Computed values

According to r2SCAN on HSE06 geometries, a technetium substitutional on gallium in wurtzite gallium nitride in P6_3mc (charge +1, spin 1/2, about Cs symmetry, nucleus: Tc with 4 N at 1.92 to 2.01 Å, part of the defect and with the most spin) has an integrated spin magnetization in the atom's Voronoi volume of 0.758 electrons. At the r2SCAN meta-GGA level, an O atom (bonded to 3 Ga; 3.08 Å from the defect) at interstitial H (charge -1; as a hydroxyl; nearest metals Ga at 2.2 Å, Ga at 2.3 Å, Ga at 2.3 Å, Ga at 2.6 Å and Ga at 2.7 Å) in indium gallium oxide (amorphous, 1 In per 5 Ga) (remark: not checked against measurements; a learned potential made the glass; metals trap two of the electrons, and in HSE06 such forms are almost never as stable as charge +1; includes a lasting rearrangement of the glass; without the cell's charged background, about 0.2 eV higher per unit of positive charge; with the core hole its sign may differ) shows an initial-state chemical shift of the O 1s binding energy from its mean in the defect-free film of -0.19 eV and an initial-state contribution to the O 1s binding energy shift, referenced to the same atom with no defect present of -0.07 eV. At the r2SCAN+rVV10 on rev-vdW-DF2 geometries level, an ordered monolayer of the phosphonic acid C11H26NO3P (R-PO(OH)2 → RPO3H* + ½ H2, R = 11-aminoundecyl) on unfunctionalized NiAl(110) (Γ = 4.33 molecules nm⁻², 1/cell) (remark: this kind of calculation missed its lab check; such changes were mostly too negative) shows an overlayer-induced change in work function ΔW of -3.01 eV. At the r2SCAN meta-GGA level, one additional La atom in a low-density amorphous SiO2 network (total charge +1, sample mean over the set of cells) (remark: not checked against measurements; the glass is a bond-switching model; a lower path may be missing; charge or spin leaves the guest in some cells) shows an Em for migration 10 Å away from the lowest-energy site of 2.86 eV. At the r2SCAN on r2SCAN+rVV10 geometries level, a Ti atom (in C6H18N3Ti; bonded to 3 N, and to 2 O of the surface) of the adsorbed product of the step O-H* + Ti(NMe2)4 → O-Ti(NMe2)3* + HNMe2 on hydroxylated monoclinic ZrO2(-111), with 4.5 bridging OH per nm² (coverage 0.75 per nm²) (remark: the product may have lower forms) shows a Bader atomic charge q(Ti) in the electronic ground state of 2.10 e, a Bader charge of Ti with the core hole (hole charge included) of 1.85 e and a screening electrons gained by the adsorbate with the core hole (Bader count, which overstates charge transfer) of 0.46. At the ωB97M-V/C-PCM//B3LYP-D4 level, the aqueous cleavage of the Si-O bond of Si(OH)3-OGe(OH)3 (a cluster model of SiGe's oxide) by OH⁻ with N(CH3)4⁺ (3 extra explicit H2O, [preassociated etchant] = 1 M, associative mechanism) (remark: this method missed its lab check; the change with temperature is unreliable) shows a log10 of the reaction rate per bond in 1/s from the Eyring equation at 80 °C with the preassociated etchant complex at 1 M of 6.3. According to r2SCAN molecular dynamics, one impact of a neutral 75 eV Ar atom on Si(100)-2×1 fully covered by F-Si-Si-F dimers (impinging along the normal 0.1 Å from the centre of the widest gap in the top atoms, path 1.89 Å from Si at depth 1.2 Å and 0.15 Å from Si at depth 2.5 Å below the top, 0 K substrate) (remark: not checked against measurements; the slab is thin for this impact; one trajectory, not a mean) has a kinetic energy of the Si ejected from the back of 45.32 eV and an exit angle of the Si ejected from the back (from the normal) of 8 degrees. According to r2SCAN+rVV10, an isolated slab with 6 metal-atom layers built from bulk non-polar Pbcn Hf0.5Zr0.5O2 in the (100) orientation (4.9 × 5.7 × 5.2 Å cell setting, Hf/Zr ordered in alternate layers, substitutional NH on 1 O site(s) per 30 Å² of each surface) (remark: not checked against measurements; it may have no barrier to the lower form; only metastable) has an effective co-ordination number of cation layer 1, counting inwards from each face and averaging the two of 4.7, an effective co-ordination number of cation layer 2, counting inwards from each face and averaging the two of 6.0 and an effective co-ordination number of cation layer 3, counting inwards from each face and averaging the two of 5.9. At the r2SCAN+rVV10 level, polar orthorhombic (Pca21) ZrO2 with Sc on 12.5% of the cation sites and compensating vacancies on 3.12% of the O sites ((001) film at 0% biaxial strain, one quasi-random Zr28Sc4O62 cell) shows a volume per cation of 33.80 Å³, an avg. polar displacement of anions vs. ideal fluorite lattice sites of 0.215 angstrom and a mean of the two in-plane normal stresses (positive in tension) of 0.0 GPa. According to ωB97M-V/SMD//B3LYP-D4, aqueous-phase scission of the silicon–oxygen bond in SiF3-OSiH3 (a molecular model for SiO2) by the HF2⁻ ion (extra explicit waters: 4, etchant: 1 M, mechanism: associative) (remark: this method missed its lab check) has a Gibbs free energy change from the separated reactants to the product complex at 25 °C of -45.9 kJ mol⁻¹. At the level of a mean-field microkinetic model on optB88-vdW//rev-vdW-DF2 (worse than guessing on published processes), thermal ALD of Cu on Cu(111) from [Cu(iPr-amd)]2, then O2, then H2 (doses: 10 Pa for 2 s then 100 Pa for 10 s then 100 Pa for 10 s, with 5 s purges, iPr-amd: N,N'-diisopropylacetamidinate) (remark: this model missed its lab check; the precursor already loosens a ligand as it lands; the model has no sink for the precursor's carbon, so any that stays limits growth; saturation is unsure, as dense layers rebuild the surface; unlimited, CVD-like growth from an endless supply of gas, with solid Cu3N (which is unstable to its elements at 300 °C, and so stands for an impure film) favoured) shows a net Cu growth per cycle at 200 °C of 0.21 atoms/nm². At the LAK on r2SCAN geometries level, an O atom (bonded to 3 Ga; 3.88 Å from the defect) at an O vacancy holding one H (charge -1; as H on metal; the missing O was bonded to 1 In and 3 Ga; nearest metals Ga at 1.4 Å, Ga at 2.0 Å, Ga at 2.3 Å, In at 3.1 Å and Ga at 3.3 Å) in indium gallium oxide (amorphous, 1 In per 2 Ga) (remark: such values missed their lab check; a learned potential made the glass; metals trap two of the electrons, and in HSE06 such forms are almost never as stable as charge +1) shows a ¹⁷O NMR quadrupolar coupling parameter C_Q of -3.10 MHz.